[Boltzmann equation in r2SCAN+rVV10] Zn3BeTe4 (P-43m): share of the lattice thermal conductivity that is tunnelling between modes at 300 K by the Boltzmann equation in r2SCAN = 0.90 %, ratio of the best direction's lattice thermal conductivity to the worst's at 300 K by the Boltzmann equation in r2SCAN = 1.00, lattice thermal conductivity in its worst direction at 300 K by the Boltzmann equation in r2SCAN = 16.42 W/(m K), mean width of the phonons, as a share of their frequency, at 300 K by the Boltzmann equation in r2SCAN = 0.66 %, mean lattice thermal conductivity in r2SCAN with dispersion forces at 300 K = 16.4 W/(m K)
[Boltzmann equation in r2SCAN] 3R-copper aluminum oxide: share of the lattice thermal conductivity that is tunnelling between modes at 300 K by the Boltzmann equation in r2SCAN = 0.00 %, mean width of the phonons, as a share of their frequency, at 300 K by the Boltzmann equation in r2SCAN = 1.80 %, mean lattice thermal conductivity in r2SCAN at 300 K = 62.43 W/(m K) [observed: thermal conductivity 3.5 W/(m K) (delafossite, 298 K, bulk material)]
[Boltzmann equation in r2SCAN] Hf2Ce5O12 (C2/m, No. 12): share of the lattice thermal conductivity that is tunnelling between modes at 300 K by the Boltzmann equation in r2SCAN = 9.17 %, mean width of the phonons, as a share of their frequency, at 300 K by the Boltzmann equation in r2SCAN = 2.32 %
[Boltzmann equation in r2SCAN] Be2HgTe3 (Cc, No. 9): share of the lattice thermal conductivity that is tunnelling between modes at 300 K by the Boltzmann equation in r2SCAN = 3.54 %, ratio of the best direction's lattice thermal conductivity to the worst's at 300 K by the Boltzmann equation in r2SCAN = 1.12, lattice thermal conductivity in its worst direction at 300 K by the Boltzmann equation in r2SCAN = 2.77 W/(m K), mean width of the phonons, as a share of their frequency, at 300 K by the Boltzmann equation in r2SCAN = 1.37 %, mean lattice thermal conductivity at 300 K by the Boltzmann equation in r2SCAN = 2.90 W/(m K)
[Boltzmann equation in r2SCAN] Ga2Zn2O5 (R3m, No. 160): share of the lattice thermal conductivity that is tunnelling between modes at 300 K by the Boltzmann equation in r2SCAN = 4.05 %, ratio of the best direction's lattice thermal conductivity to the worst's at 300 K by the Boltzmann equation in r2SCAN = 1.18, lattice thermal conductivity in its worst direction at 300 K by the Boltzmann equation in r2SCAN = 9.18 W/(m K), mean width of the phonons, as a share of their frequency, in r2SCAN at 300 K = 3.0 %, mean lattice thermal conductivity in r2SCAN at 300 K = 10.26 W/(m K)
[Boltzmann equation in r2SCAN] PtNa2O2 (Immm, No. 71): share of the lattice thermal conductivity that is tunnelling between modes at 300 K by the Boltzmann equation in r2SCAN = 0.87 %, ratio of the best direction's lattice thermal conductivity to the worst's at 300 K by the Boltzmann equation in r2SCAN = 7.12, lattice thermal conductivity in its worst direction at 300 K by the Boltzmann equation in r2SCAN = 6.67 W/(m K), mean width of the phonons, as a share of their frequency, at 300 K by the Boltzmann equation in r2SCAN = 1.41 %, mean lattice thermal conductivity at 300 K by the Boltzmann equation in r2SCAN = 21.28 W/(m K)
[Boltzmann equation in r2SCAN] KSi3As3 (Pbam, No. 55): share of the lattice thermal conductivity that is tunnelling between modes at 300 K by the Boltzmann equation in r2SCAN = 4.92 %, ratio of the best direction's lattice thermal conductivity to the worst's at 300 K by the Boltzmann equation in r2SCAN = 11.05, lattice thermal conductivity in its worst direction at 300 K by the Boltzmann equation in r2SCAN = 0.54 W/(m K), mean width of the phonons, as a share of their frequency, at 300 K by the Boltzmann equation in r2SCAN = 1.57 %, mean lattice thermal conductivity in r2SCAN at 300 K = 2.6 W/(m K)
[Boltzmann equation in r2SCAN] iron diboride (FeB2) (Pnma, No. 62): share of the lattice thermal conductivity that is tunnelling between modes at 300 K by the Boltzmann equation in r2SCAN = 0.40 %, ratio of the best direction's lattice thermal conductivity to the worst's at 300 K by the Boltzmann equation in r2SCAN = 1.13, lattice thermal conductivity in r2SCAN at 300 K in the worst direction = 50.6 W/(m K), mean width of the phonons, as a share of their frequency, at 300 K by the Boltzmann equation in r2SCAN = 0.41 %, mean lattice thermal conductivity at 300 K by the Boltzmann equation in r2SCAN = 53.07 W/(m K)
[Boltzmann equation in r2SCAN] BaNb2O6 (C2221): share of the lattice thermal conductivity that is tunnelling between modes at 300 K by the Boltzmann equation in r2SCAN = 34.49 %, ratio of the best direction's lattice thermal conductivity to the worst's at 300 K by the Boltzmann equation in r2SCAN = 1.27, lattice thermal conductivity in r2SCAN at 300 K in the worst direction = 1.77 W/(m K), mean width of the phonons, as a share of their frequency, at 300 K by the Boltzmann equation in r2SCAN = 3.77 %, mean lattice thermal conductivity at 300 K by the Boltzmann equation in r2SCAN = 1.95 W/(m K)
[Boltzmann equation in r2SCAN] magnesium metasilicate post-perovskite: share of the lattice thermal conductivity that is tunnelling between modes at 300 K by the Boltzmann equation in r2SCAN = 4.05 %, ratio of the best direction's lattice thermal conductivity to the worst's at 300 K by the Boltzmann equation in r2SCAN = 2.56, lattice thermal conductivity in its worst direction at 300 K by the Boltzmann equation in r2SCAN = 9.96 W/(m K), mean width of the phonons, as a share of their frequency, in r2SCAN at 300 K = 1.7 %, mean lattice thermal conductivity at 300 K by the Boltzmann equation in r2SCAN = 17.10 W/(m K) [observed: MgSiO3 (enstatite, Pbca): thermal conductivity 4.5 W/(m K) (298 K, average of literature measurements, mostly 20-35 C)]
[Boltzmann equation in r2SCAN+rVV10] ZnMgTeSe (R3m, No. 160): share of the lattice thermal conductivity that is tunnelling between modes at 300 K by the Boltzmann equation in r2SCAN = 0.50 %, ratio of the best direction's lattice thermal conductivity to the worst's at 300 K by the Boltzmann equation in r2SCAN = 1.37, lattice thermal conductivity in its worst direction at 300 K by the Boltzmann equation in r2SCAN = 11.01 W/(m K), mean width of the phonons, as a share of their frequency, at 300 K by the Boltzmann equation in r2SCAN = 0.87 %, mean lattice thermal conductivity at 300 K by the Boltzmann equation in r2SCAN = 13.69 W/(m K)
[Boltzmann equation in r2SCAN] PbCaTeO6 (P312, No. 149): share of the lattice thermal conductivity that is tunnelling between modes at 300 K by the Boltzmann equation in r2SCAN = 3.00 %, ratio of the best direction's lattice thermal conductivity to the worst's at 300 K by the Boltzmann equation in r2SCAN = 1.85, lattice thermal conductivity in its worst direction at 300 K by the Boltzmann equation in r2SCAN = 3.53 W/(m K), mean width of the phonons, as a share of their frequency, at 300 K by the Boltzmann equation in r2SCAN = 1.40 %, mean lattice thermal conductivity in r2SCAN at 300 K = 5.53 W/(m K)